Computed values

| Compound | Symmetry | System | Method | Remark | Result |
|---|---|---|---|---|---|
| alpha-quartz SiO2 | P3221 | vacancy of Si next to interstitial Li, charge -2, spin 1/2, about C1 symmetry, nucleus: Li with 4 O at 1.79 to 1.89 Å, part of the defect, 1.89 Å from the atom with the most spin | DD-PBE0 on HSE06 geometries | HSE06, which gave the structure, may spread the hole too far | isotropic ⁷Li hyperfine coupling a -5.38 MHz; axial ⁷Li hyperfine coupling b (A∥ = a + 2b) 2.65 MHz; quadrupole coupling eQVzz/h of ⁷Li -0.26 MHz; net spin on the atom (in its Voronoi cell) -0.006 electrons |
| second transition state for Al–Sb bond cleavage in Al(OH)<sub>2</sub>(H<sub>2</sub>O)-SbH<sub>2</sub> (AlSb cluster model) by HF in aqueous solution | - | 3 further explicit waters, etchant at 1 mol/L, a path on which the metal first binds the new group; at this point: Al-Sb breaks | ωB97M-V/SMD//B3LYP-D4 | - | Al-Sb Wiberg bond order (bond to the leaving group) 0.26; intrinsic atomic orbital charge on the central Al 1.53 e; intrinsic atomic orbital charge on the leaving Sb -0.47 e |
| gaseous Al(C2H6Te)Br3 (C2H6Te has SMILES C[Te]C) | - | from the crystal with space group Pbcm, 4 formula units per primitive cell | rev-vdW-DF2 | - | dipole moment 6.47 D; lowest harmonic wavenumber 23 cm-1; mean Al-Br bond length 2.291 Å; mean Al-Te bond length 2.735 Å |
| TaB | #63 | Fuchs–Sondheimer p = 0, no grain-boundary scattering, averaged over orientations | RPBE + a Boltzmann size-effect model | not checked against measurements; its bulk resistivity comes from a calculation that missed its lab check | square-wire resistivity at 295 K (5 nm wide) 39.7 μΩ cm; square-wire resistivity at 295 K (10 nm wide) 24.8 μΩ cm; square-wire resistivity at 295 K (20 nm wide) 17.1 μΩ cm; square-wire resistivity at 295 K (50 nm wide) 12.5 μΩ cm |
| gas-phase reaction AlClF2 → AlF2 + Cl | - | - | a collision-limit estimate on r²SCAN-D4//PBE0-D3(BJ) with Lindemann falloff | not checked against measurements | log10 of an upper bound on the rate constant in s⁻¹ (300 °C, in 100 Pa of N2) -29.8 |
| gaseous MoCpCl(CO)2⁺ | - | cation of: dicarbonylchloro(cyclopentadienyl)molybdenum | ωB97M-V//ωB97X-D3(BJ) | - | ground-state spin multiplicity 2 |
| a shorted capacitor of wurtzite AlN (0001) between Ti-ended TiN(111) electrodes | - | 16 cation planes thick, rock-salt TiN strained to fit the film, abrupt single-domain model | RPBE on r²SCAN+rVV10 geometries | the same calculation in HSE06 missed its lab check; sensitive to spin | electron barrier (interface that the polarization points away from) 1.85 eV; electron barrier (interface that the polarization points toward) 2.18 eV; hole barrier (interface that the polarization points away from) 2.50 eV; hole barrier (interface that the polarization points toward) 2.17 eV |
| rock-salt MgO | - | Mn incorporated on the Mg sublattice, most stable geometry for each charge state | HSE06 | the supercell may bias an open shell's anisotropy; not checked against measurements | transition level above the valence band top at a hydrostatic volume change of -1.5% (+1/0) 2.715 eV; transition level above the valence band top at a hydrostatic volume change of +1.5% (+1/0) 2.620 eV; transition level above the valence band top at -2% biaxial strain in the (001) plane in the most favourable orientation (+1/0) 2.836 eV; transition level above the valence band top at +2% biaxial strain in the (001) plane in the most favourable orientation (+1/0) 2.625 eV; transition level above the valence band top at -1% strain under uniaxial stress along [110] in the most favourable orientation (+1/0) 2.684 eV; transition level above the valence band top at +1% strain under uniaxial stress along [110] in the most favourable orientation (+1/0) 2.616 eV |
| Si<sub>0.5</sub>Ge<sub>0.5</sub>(100)-(2×1) with the dangling bond of each dimer atom saturated by one H | - | reaction BuSH → SBu* + H* (by S-H scission, opening one of the surface's Si-Ge bonds; BuSH = butanethiol), 1.22 nm² periodic slab model | optB88-vdW//r²SCAN+rVV10 | not checked against measurements; one random arrangement of the alloy | reaction energy (from the separated reactants to the adsorbed products) -0.83 eV |
| tetragonal (P42/nmc) HfO<sub>2</sub> co-doped with Al on 3.12% and Gd on 3.12% of the cation sites, with compensating vacancies on 1.56% of the O sites | - | fully relaxed Hf<sub>30</sub>AlGdO<sub>63</sub> supercell, one special quasi-random structure | r²SCAN+rVV10 | the tetragonal cell is distorted, and is tetragonal only on average | mean Bader charge of Al 2.57 e; mean Bader charge of Hf 2.73 e; mean Bader charge of Gd 2.22 e; mean Bader charge of O -1.38 e |
| amorphous In-Ga-Zn oxide (In:Ga:Zn = 3:1:2) | - | O atom (of a hydroxyl; neighbours Zn at 2.09 Å (which has 4 O), In at 2.20 Å (5 O), In at 2.33 Å (6 O); H at 0.984 Å; 0.98 Å from the defect) at interstitial H (charge -1; as a hydroxyl; nearest metals Zn at 2.3 Å, Zn at 2.5 Å, In at 2.8 Å, In at 2.8 Å and Zn at 2.9 Å) | LAK ΔSCF on r²SCAN geometries | a learned potential made the glass; it may ionize in a larger cell; metals trap two of the electrons, and in HSE06 such forms are almost never as stable as charge +1; without the cell's charged background, about 0.2 eV higher per unit of positive charge | core-level O 1s binding-energy shift (relative to its element's mean in the defect-free film) 2.12 eV |
| anatase TiO<sub>2</sub>(001) surface hydroxylated with 4.7 singly coordinated (terminal) OH per nm² | - | reaction O-H* + O-Ti(OiPr)3* → (O)2Ti(OiPr)2* + iPrOH (later ligand exchange; following O-H* + Ti(OiPr)4 → O-Ti(OiPr)3* + iPrOH; the grafted Ti is bonded to one O and one OH of the surface), 1.28 nm² simulation cell | RPBE//r²SCAN+rVV10 | not checked against measurements | reaction energy (to the separated products) 0.16 eV; reaction energy (to the separated products, at the best site found) -0.58 eV; reaction energy (to the adsorbed products, before desorption) -0.04 eV; desorption energy of the gaseous product 0.20 eV |
| amorphous In-Zn oxide (In:Zn = 2:1) | - | O atom (bonded to 1 In and 3 Zn at 1.91 to 2.22 Å), defect-free, quenched sample 1 | HSE06 on r²SCAN geometries | such values missed their lab check; a learned potential made the glass | quadrupole coupling C_Q of ¹⁷O 2.97 MHz |
| halite-type AlN with gallium replacing 16.7% of the host cations | - | fully relaxed Al<sub>40</sub>Ga<sub>8</sub>N<sub>48</sub> supercell, one special quasi-random structure | r²SCAN+rVV10 | this method missed its lab check | energy relative to the wurtzite phase 426.7 meV per formula unit |
| C | #227 | vacancy on the C sublattice, q = +2, defect density 1×10²⁰ cm⁻³, RTA at 300 K, without phonon-carrier scattering | PBEsol (partly with r²SCAN force constants) + T-matrix and Boltzmann transport | the same calculation in r2SCAN missed its lab check on dopants that give free carriers; from a small supercell, whose images affect the defect strongly; a lower structure may have been missed; this charge state may not be the stable one | phonon frequency (below which 50% of the heat is carried) 5.4 THz; phonon mean free path (below which 50% of the heat is carried) 1400 nm |
| TaNi3 | Pmmn | r2SCAN structure, axes a < c < b | r²SCAN + spin-orbit coupling + Boltzmann transport with a constant relaxation time | the same calculation in r2SCAN missed its lab check on Hall coefficients for a constant mean free path; so anisotropic that a polycrystal's value can lie far from the mean | ordinary weak-field Hall coefficient at 295 K (negative if electron-like) (field along a) 8.21 ×10⁻¹⁰ m³/C; ordinary weak-field Hall coefficient at 295 K (negative if electron-like) (field along b) 3.06 ×10⁻¹⁰ m³/C; ordinary weak-field Hall coefficient at 295 K (negative if electron-like) (field along c) 2.95 ×10⁻¹⁰ m³/C; ordinary weak-field Hall coefficient at 295 K (negative if electron-like) (averaged over directions) 4.74 ×10⁻¹⁰ m³/C |
| elementary step *H<sub>2</sub>O + *Cl → *HCl + *OH on the Si-terminated (011) surface of PtSi (b < a < c setting) | - | - | harmonic transition-state theory on rev-vdW-DF2 | this method missed its lab check on barriers; a lower minimum lies just before the saddle | log10 of the forward rate constant in s⁻¹ (200 °C, per site at unit coverages) 10.3; log10 of the forward rate constant in s⁻¹ (300 °C, per site at unit coverages) 10.6; log10 of the forward rate constant in s⁻¹ (400 °C, per site at unit coverages) 10.9 |
| TaSi2 | P6222 | F on Si's site at the stacking fault on (0001), with a shift of 1/6[2-1-10] | r2SCAN | - | Bader charge of F (on the site nearest the fault plane) -0.80 e; distance from F to its nearest atom (on the site nearest the fault plane) 2.18 Å; Bader charge of F (far from the fault) -0.80 e; distance from F to its nearest atom (far from the fault) 2.176 Å; relaxation volume (far from the fault) 2.3 Å³ |
| Si:B (Fd-3m, [B] = 7.7×10²⁰ cm⁻³, 1.56% of Si sites) | - | neutral dopants in a periodic supercell, undoped r2SCAN lattice parameters, without SOC | r2SCAN | not checked against measurements | Fermi level below the valence band edge 0.255 eV; Fermi level below the conduction band edge 1.021 eV |
| amorphous Si4O5N2 | - | one Ne atom, at one cell's bottleneck, in a ring of 7 Si, 3 N and 4 O atoms, centred 2.2 Å from the nearest atom of the undisturbed glass, closest contact Ne to O 2.40 Å, at the transition state | r²SCAN+rVV10 | a learned potential made the glass | harmonic wavenumber of the guest with the glass held still (highest mode) 280 cm-1; harmonic wavenumber of the guest with the glass held still (2nd highest mode) 140 cm-1 |
| a-InGaZnO<sub>4</sub> (6.9 OH/nm²) | - | reaction MoO2Cl2 → MoO2Cl* + Cl* at a full inhibitor layer of butanethiol (bound by BuSH + OH* → C4H9S* + H2O; 5.2 per nm²), less one molecule per cell,, lateral cell area 1.16 nm², under 10 Pa of gas | transition-state theory on optB88-vdW//r²SCAN+rVV10 | not checked against measurements; from a constrained structure, not a true saddle; one patch of a glass that a learned potential made; the slab has a lower form; the top may be a constrained point on the way into the layer; with estimated vibrations | log10 of the rate constant of the reaction from the adsorbed state in s⁻¹ (400 °C) 12.8 |
| amorphous SiO2 with one OH group to six Si (modelled as Si36O75H6) | - | one Ar atom, at one cell's bottleneck, centred 0.73 Å from the nearest atom of the undisturbed glass, closest contact Ar to H 2.52 Å | PBE0-D3(BJ) on r²SCAN+rVV10 geometries | not checked against measurements; the glass is a bond-switching model | barrier to permeation (highest point of the easiest path through the glass, relative to the free gas) 1.02 eV; barrier to diffusion (highest point of the easiest path through the glass, relative to the lowest site) 1.19 eV |
| bond cleavage in isolated MnI(CO)⁻ giving MnI⁻ + CO | - | - | ωB97M-V//ωB97X-D3(BJ) | not checked against measurements; spin-contaminated | dissociation energy at 0 K 0.15 eV |
| silicon (100)-(2×1) with a single chlorine on each dimer atom | - | etch step (*Si)SiCl3 → *SiCl + SiCl2(g) (SiCl2 leaving; once the site has reacted with 2 Cl2; Ge in place of one of the site's Si neighbours), in-plane supercell area: 1.18 nm2 | HSE06-D3(BJ)//r²SCAN+rVV10 | not checked against measurements; includes the strain of a crowded layer | reaction energy (to the separated products, at the best site found) 0.93 eV; reaction energy (to the adsorbed products, before desorption) 0.67 eV |